Within rev-vdW-DF2, a neutral C antisite on the S site in Hf8C3N3S2 (P-3m1) (supercell size: 48 atoms) is found to have an average DOS within approximately ±0.4 eV of the Fermi level of 0.260 states/eV per atom. Ti substituting for In in phi-AgIn2 (I4/mcm) (1 in 16) was studied in DFT (PBEsol), where its average DOS within approximately ±0.4 eV of the Fermi level equals 0.483 states/eV per atom, its spin polarisation in the vicinity of the Fermi level equals 6.76 %, its total spin moment m_s of the cell equals 0.688 Bohr magnetons and its highest spin moment of any atom equals 0.611 Bohr magnetons.